First-principles data

[DFT-r2SCAN] TlAgZrF6 (P312): electrons per atom (filled shells, Zr 4d) = 1.5, band centre from the valence band top (filled shells, Zr 4d) = -4.69 eV, electrons per atom (filled shells, F 2p) = 5.6, band centre from the valence band top (filled shells, F 2p) = -3.67 eV
[DFT-r2SCAN] MgZrIn6 (P4/mmm): electrons per atom (filled shells, Zr 4d) = 3.2, band centre from the Fermi level (filled shells, Zr 4d) = -1.76 eV, electrons per atom (filled shells, In 5s) = 1.2, band centre from the Fermi level (filled shells, In 5s) = -5.39 eV, electrons per atom (filled shells, In 5p) = 2.1, band centre from the Fermi level (filled shells, In 5p) = -3.49 eV
[r2SCAN+rVV10] GaH2Br5 (P1): electrons per atom (filled shells, Ga 4s) = 1.0, band centre from the valence band top (filled shells, Ga 4s) = -7.15 eV, electrons per atom (filled shells, Ga 4p) = 1.6, electrons per atom (filled shells, H 1s) = 0.6, band centre from the valence band top (filled shells, H 1s) = -4.97 eV, electrons per atom (filled shells, Br 4p) = 5.2
[DFT-r2SCAN] Sc3WC3 (Cmcm): electrons per atom (filled shells, Sc 3d) = 1.7, electrons per atom (filled shells, W 5d) = 4.7, electrons per atom (filled shells, C 2p) = 3.4, band centre from the Fermi level (filled shells, C 2p) = -2.79 eV
[DFT-r2SCAN] KZnUN3 (P21/m): electrons per atom (filled shells, U 5f) = 2.6, band centre from the valence band top (filled shells, U 5f) = -1.59 eV, electrons per atom (filled shells, N 2p) = 4.0, band centre from the valence band top (filled shells, N 2p) = -2.19 eV
[DFT-r2SCAN] Y3Rh4P4 (Immm): electrons per atom (filled shells, Y 4d) = 2.2, electrons per atom (filled shells, Rh 4d) = 8.3, band centre from the Fermi level (filled shells, Rh 4d) = -2.97 eV, electrons per atom (filled shells, P 3p) = 3.6, band centre from the Fermi level (filled shells, P 3p) = -4.37 eV
[DFT-r2SCAN] Pd2AgAs (Cmcm): electrons per atom (filled shells, As 4p) = 3.5, band centre from the Fermi level (filled shells, As 4p) = -4.94 eV
[r2SCAN+U] tetratitanium heptoxide (C2/m): electrons per atom (filled shells, Ti 3d) = 2.0, band centre from the valence band top (filled shells, Ti 3d) = -4.39 eV, electrons per atom (filled shells, O 2p) = 4.9, band centre from the valence band top (filled shells, O 2p) = -4.75 eV
[DFT-r2SCAN] Sc4Ir2PdZn (R-3m): electrons per atom (filled shells, Sc 3d) = 1.9, band centre from the Fermi level (filled shells, Sc 3d) = -2.60 eV, electrons per atom (filled shells, Ir 5d) = 8.1, band centre from the Fermi level (filled shells, Ir 5d) = -2.98 eV, electrons per atom (filled shells, Pd 4d) = 9.3, band centre from the Fermi level (filled shells, Pd 4d) = -3.86 eV
[DFT-r2SCAN] SrLaGa3O7 (Cmm2): electrons per atom (filled shells, La 5d) = 1.1, band centre from the valence band top (filled shells, La 5d) = -2.05 eV, electrons per atom (filled shells, La 4f) = 0.2, band centre from the valence band top (filled shells, La 4f) = -1.24 eV, electrons per atom (filled shells, Ga 4s) = 0.5, band centre from the valence band top (filled shells, Ga 4s) = -4.89 eV
[DFT-r2SCAN] Sr2Cu4AgSb3 (P-4m2): electrons per atom (filled shells, Cu 3d) = 9.8, band centre from the Fermi level (filled shells, Cu 3d) = -3.16 eV, electrons per atom (filled shells, Ag 4d) = 9.9, band centre from the Fermi level (filled shells, Ag 4d) = -5.25 eV, electrons per atom (filled shells, Sb 5s) = 1.7, band centre from the Fermi level (filled shells, Sb 5s) = -9.90 eV
[DFT-r2SCAN] Sc4GeN2S (P-6m2): electrons per atom (filled shells, Sc 3d) = 1.7, band centre from the Fermi level (filled shells, Sc 3d) = -3.12 eV, electrons per atom (filled shells, Ge 4s) = 1.5, band centre from the Fermi level (filled shells, Ge 4s) = -8.47 eV, electrons per atom (filled shells, Ge 4p) = 3.0, band centre from the Fermi level (filled shells, Ge 4p) = -2.52 eV
[DFT-r2SCAN] Pd9In2Sb (P4/mmm): electrons per atom (filled shells, Pd 4d) = 9.4, band centre from the Fermi level (filled shells, Pd 4d) = -2.55 eV, electrons per atom (filled shells, In 5s) = 1.1, band centre from the Fermi level (filled shells, In 5s) = -5.84 eV, electrons per atom (filled shells, In 5p) = 1.9, band centre from the Fermi level (filled shells, In 5p) = -3.58 eV
[r2SCAN+U+rVV10] V3OF11 (P21): electrons per atom (filled shells, V 3d) = 2.7, band centre from the valence band top (filled shells, V 3d) = -4.00 eV, electrons per atom (filled shells, O 2p) = 4.5, band centre from the valence band top (filled shells, O 2p) = -3.14 eV, electrons per atom (filled shells, F 2p) = 5.5, band centre from the valence band top (filled shells, F 2p) = -3.67 eV
[r2SCAN+rVV10] monocarboaluminate (Ca4Al2(CO3)(OH)12·5H2O): electrons per atom (filled shells, O 2p) = 5.1, band centre from the valence band top (filled shells, O 2p) = -2.73 eV
[r2SCAN+U] ZnInMoO4 (Imma): electrons per atom (filled shells, Zn 3d) = 9.9, band centre from the valence band top (filled shells, Zn 3d) = -5.34 eV, electrons per atom (filled shells, In 5s) = 0.5, band centre from the valence band top (filled shells, In 5s) = -5.80 eV, electrons per atom (filled shells, In 5p) = 0.7, band centre from the valence band top (filled shells, In 5p) = -4.52 eV
[DFT-r2SCAN] FrLuF4 (C2/c): electrons per atom (filled shells, Lu 5d) = 1.0, band centre from the valence band top (filled shells, Lu 5d) = -2.46 eV, electrons per atom (filled shells, Lu 4f) = 14, band centre from the valence band top (filled shells, Lu 4f) = -0.45 eV, electrons per atom (filled shells, F 2p) = 5.6, band centre from the valence band top (filled shells, F 2p) = -1.85 eV
[DFT-r2SCAN] La3Pt3Zn (Cmcm): electrons per atom (filled shells, Zn 3d) = 10, band centre from the Fermi level (filled shells, Zn 3d) = -7.44 eV
[r2SCAN+rVV10] C10H7N5O2 (Cc): electrons per atom (filled shells, C 2p) = 2.6, band centre from the valence band top (filled shells, C 2p) = -5.40 eV, electrons per atom (filled shells, H 1s) = 0.6, band centre from the valence band top (filled shells, H 1s) = -6.89 eV, electrons per atom (filled shells, O 2p) = 4.4, band centre from the valence band top (filled shells, O 2p) = -4.22 eV
[r2SCAN+U] TlNiInF6 (P312): electrons per atom (filled shells, Tl 6s) = 1.9, band centre from the valence band top (filled shells, Tl 6s) = -1.56 eV, electrons per atom (filled shells, Tl 6p) = 0.3, band centre from the valence band top (filled shells, Tl 6p) = -3.19 eV, electrons per atom (filled shells, Ni 3d) = 8.1, band centre from the valence band top (filled shells, Ni 3d) = -1.98 eV
[DFT-r2SCAN] PdPtCuSb (F-43m): electrons per atom (filled shells, Pd 4d) = 9.4, band centre from the Fermi level (filled shells, Pd 4d) = -3.27 eV, electrons per atom (filled shells, Pt 5d) = 9.2, band centre from the Fermi level (filled shells, Pt 5d) = -3.57 eV, electrons per atom (filled shells, Cu 3d) = 9.8, band centre from the Fermi level (filled shells, Cu 3d) = -2.51 eV
[DFT-r2SCAN] Mg3In4Al (I4/mmm): electrons per atom (filled shells, In 5s) = 1.4, band centre from the Fermi level (filled shells, In 5s) = -5.32 eV, electrons per atom (filled shells, In 5p) = 2.5, band centre from the Fermi level (filled shells, In 5p) = -3.30 eV, electrons per atom (filled shells, Al 3p) = 2.1, band centre from the Fermi level (filled shells, Al 3p) = -3.76 eV
[DFT-r2SCAN] Heusler Co2FeSi: electrons per atom (filled shells, Co 3d) = 7.9, band centre from the Fermi level (filled shells, Co 3d) = -3.04 eV, electrons per atom (filled shells, Fe 3d) = 6.6, band centre from the Fermi level (filled shells, Fe 3d) = -4.06 eV, electrons per atom (filled shells, Si 3p) = 3.3, band centre from the Fermi level (filled shells, Si 3p) = -5.23 eV
[DFT-r2SCAN] Ni7GaAs2 (I4/mmm): electrons per atom (filled shells, Ni 3d) = 8.9, band centre from the Fermi level (filled shells, Ni 3d) = -2.04 eV, electrons per atom (filled shells, Ga 4s) = 1.3, band centre from the Fermi level (filled shells, Ga 4s) = -7.75 eV, electrons per atom (filled shells, Ga 4p) = 2.6, band centre from the Fermi level (filled shells, Ga 4p) = -4.16 eV
[DFT-r2SCAN] Pd4Au4Bi (I4/mmm): electrons per atom (filled shells, Bi 6p) = 3.0, band centre from the Fermi level (filled shells, Bi 6p) = -4.58 eV
[DFT-r2SCAN] Ca4SbAsO (I4mm): electrons per atom (filled shells, Sb 5s) = 1.8, band centre from the valence band top (filled shells, Sb 5s) = -8.29 eV, electrons per atom (filled shells, Sb 5p) = 5.0, band centre from the valence band top (filled shells, Sb 5p) = -1.35 eV, electrons per atom (filled shells, As 4s) = 1.8, band centre from the valence band top (filled shells, As 4s) = -9.46 eV
[DFT-r2SCAN] SrAl2SiO3N2 (P212121): electrons per atom (filled shells, Al 3p) = 0.8, band centre from the valence band top (filled shells, Al 3p) = -3.61 eV, electrons per atom (filled shells, Si 3p) = 1.1, band centre from the valence band top (filled shells, Si 3p) = -4.19 eV, electrons per atom (filled shells, O 2p) = 5.2, band centre from the valence band top (filled shells, O 2p) = -3.02 eV
[DFT-r2SCAN] La2CuSi2 (C2/m): electrons per atom (filled shells, Si 3p) = 3.0, band centre from the Fermi level (filled shells, Si 3p) = -2.46 eV
[r2SCAN+rVV10] C2H18MgN2O12S2 (P-1): electrons per atom (filled shells, N 2p) = 3.9, band centre from the valence band top (filled shells, N 2p) = -6.69 eV, electrons per atom (filled shells, H 1s) = 0.5, band centre from the valence band top (filled shells, H 1s) = -6.14 eV, electrons per atom (filled shells, C 2p) = 2.9, band centre from the valence band top (filled shells, C 2p) = -4.75 eV
[DFT-r2SCAN] YMgAgAu (F-43m): electrons per atom (filled shells, Y 4d) = 2.5, band centre from the Fermi level (filled shells, Y 4d) = -2.31 eV, electrons per atom (filled shells, Ag 4d) = 9.8, band centre from the Fermi level (filled shells, Ag 4d) = -5.24 eV, electrons per atom (filled shells, Au 5d) = 9.7, band centre from the Fermi level (filled shells, Au 5d) = -4.88 eV
[DFT-r2SCAN] Ti8CoAu3 (P4/mmm): electrons per atom (filled shells, Ti 3d) = 2.9, band centre from the Fermi level (filled shells, Ti 3d) = -1.43 eV, electrons per atom (filled shells, Co 3d) = 7.8, band centre from the Fermi level (filled shells, Co 3d) = -2.43 eV, electrons per atom (filled shells, Au 5d) = 9.6, band centre from the Fermi level (filled shells, Au 5d) = -5.37 eV
[r2SCAN+U] Ag2AuNpCl8 (P-1): electrons per atom (filled shells, Ag 4d) = 9.9, band centre from the valence band top (filled shells, Ag 4d) = -2.06 eV, electrons per atom (filled shells, Au 5d) = 9.3, band centre from the valence band top (filled shells, Au 5d) = -3.41 eV, electrons per atom (filled shells, Np 6d) = 2.1, electrons per atom (filled shells, Np 5f) = 3.8